Within DFT (r2SCAN), the (011) facet of La$_{4}$Cu$_{3}$MoO$_{12}$ (space group No. 11) (O-terminated, with 2 O and La$_{2}$MoO beneath) is found to have an outer atoms move out from slab middle (O) of -0.05 Å.

Within r²SCAN with HSE06 band edges, C on O's site in Cd3(AsO4)2 (space group P21/c) (site 4e at 0.12 0.56 0.11) (remark: further charges may be stable) is found to have a zero phonon line (electron capture at charge +3) of 1.82 eV, a relaxation energy (electron capture at charge +3) of 1.31 eV, a mean phonon energy (electron capture at charge +3) of 62 meV, a lower bound on the Huang Rhys factor (electron capture at charge +3) of 21.1 and a classical barrier to nonradiative capture (electron capture at charge +3) of 0.05 eV.

The (010) facet of HgZn$_{2}$Te$_{3}$ (space group No. 9) (HgZnTe$_{2}$-terminated, with Te beneath) was studied in r²SCAN+rVV10, where its tensile surface stress averaged over directions equals 0.2 N/m.

The (001) facet of MnVSbO$_{6}$ (space group No. 60) (O-terminated, with O and O beneath) was studied in r²SCAN+U, where its calculated gap at face equals 0.96 eV.

Within r²SCAN+rVV10, Bi$_{3}$In$_{3}$S$_{8}$ (space group No. 166) is found to have a volume of 26.5 Å³/atom.

Within DFT (r2SCAN), the (10$\bar{1}$0) facet of CrNb$_{3}$S$_{6}$ (space group No. 182) (Nb$_{2}$S$_{4}$-terminated, with CrNb$_{2}$S$_{4}$ beneath) is found to have a work function of 4.36 eV.

The (0001) surface of ScRh3Ga2 (space group P-3m1) (ending in half a plane of Sc over Rh) was studied in DFT (r2SCAN), where its surface energy equals 1.84 J/m2.

Within DFT (r2SCAN), the (001) facet of Sc$_{3}$Mg$_{2}$ (space group No. 123) (Mg-terminated, with Sc, Mg, Sc, Mg, Sc and Mg beneath and, on the other side, Sc-terminated, with Sc and Sc beneath) is found to have a mean surface energy of 1.02 J/m² and a mean tensile surface stress averaged over directions of 1.6 N/m.

Within hybrid DFT (HSE06), a vacancy of Zn next to a vacancy of Zn in wurtzite ZnO (space group P63mc) (remark: the host may rearrange around v_Zn–v_Zn(-1)) is found to have a net spin moment (charge -1) of 1 μB.

Within hybrid DFT (HSE06), Li migration by the interstitial mechanism in GaAs (space group F-43m) (zinc-blende, charge +1) is found to have a migration barrier (in all three dimensions) of 0.52 eV.

Within hybrid DFT (HSE06), tin hopping between interstitial positions in InP (neutral) is found to have a migration barrier (in all three dimensions) of 0.86 eV.

Within DFT (r2SCAN), a hafnium–nitrogen defect pair (Hf$_{Y}$–N$_{O}$) in cubic Y$_{2}$O$_{3}$ (space group No. 206) (remark: Hf_Y–N_O(+5) may not be converged) is found to have a metastable transition level above valence band (+5/+4) of 0.19 eV.

GdAl$_{2}$Si$_{2}$ (space group No. 164) was studied in DFT (r2SCAN), where its nearest neighbours (Al–Si) equals 2.50 Å and its nearest neighbours (Gd–Si) equals 2.99 Å.

Within DFT (r2SCAN), the (10$\bar{1}$0) facet of Nd$_{3}$UO$_{6}$Cl$_{3}$ (space group No. 176) (Cl-terminated, with Nd beneath, from the bulk band edges) (remark: 4f levels left out) is found to have an electron affinity of 4.39 eV.

Within r²SCAN+rVV10 with HSE06 band edges, Sb vacancy in BiSb3Se6 (space group P21/m) (site 2e at 0.59 0.25 0.64, in the growth that favours it most) is found to have a formation energy with Fermi level at valence band top (charge +3) of 1.02 eV, a formation energy with Fermi level at valence band top (charge +2) of 0.85 eV, a formation energy with Fermi level at valence band top (charge +1) of 0.67 eV, a formation energy with Fermi level at valence band top (charge -1) of 1.13 eV and a formation energy with Fermi level at valence band top (charge -3) of 1.36 eV.

Within r²SCAN with HSE06 band edges, cobalt at the scandium position (Co$_{Sc}$) in YSc$_{2}$N$_{3}$ (space group No. 164) (at the chemical potential limit most favorable to the defect) is found to have a formation energy with Fermi level at valence band top (charge +1) of 2.66 eV, a formation energy with Fermi level at valence band top (charge 0) of 2.79 eV, a formation energy with Fermi level at valence band top (charge -1) of 3.44 eV and a formation energy with Fermi level at valence band top (charge -2) of 4.94 eV.